α-TiNBr in Pmmn
functional: rev-vdW-DF2
ΔH_f: -1.49 eV/atom

monoclinic F7 O1 Sb1 Se1 in #11
functional: r2SCAN+D4
ΔH_f: -2.09 eV/atom

2H-WTe2 in P63/mmc
functional: r2SCAN+rVV10
calculated ΔE (lowest direct gap − fundamental gap, free-standing 1L): 0.00 eV
single-layer E_vac − E_VBM (E_vac − E_F for a metal): 4.88 eV
ΔE_vac across an isolated layer: 0.00 eV
calculated bandgap difference ΔE_g (isolated layer minus bulk crystal): 0.21 eV
total magnetic moment per area of an isolated single layer: 0 μB per nm²

orthorhombic Fe1 I1 Te1 in #24
functional: r2SCAN+rVV10
cell volume per atom: 33.5 Å³ per atom

monoclinic O4 Pb2 Te1 in #12
functional: r²SCAN
magnetization M: 0.00 μB/atom

hexagonal Co5 Fe3 Ti4 in #187
functional: r²SCAN
cell volume per atom: 12.8 Å³ per atom

rhombohedral Ga1 Gd1 Ir3 Y1 in #160
functional: GGA-PBE
magnetization M: 1.17 μB/atom

As3F13 in P1
functional: r2SCAN+D4
cell volume per atom: 14.6 Å³ per atom

rhombohedral Br6 Rb1 Ru1 in #166
functional: r2SCAN with spin-orbit coupling in second variation
orbital contribution μ_L to the moment of the most magnetic atom in r²SCAN: 0.083 μB

monoclinic Cu2 Mn4 Se5 in #8
functional: r²SCAN
maximum on-site magnetic moment: 4.25 μB
magnetisation μ_0M: 0.00 T
energy by which FM order is favored over the best competing order: -120 meV per magnetic atom

KFeO2 in Ima2
functional: a study of an altermagnet's splitting in HSE06 (with r2SCAN+U's k-mesh correction)
mean altermagnetic spin-splitting energy calculated with the HSE06 hybrid functional: 0.047 eV

orthorhombic Bi1 Na1 O3 in #52
functional: r²SCAN
magnetization M: 0.00 μB/atom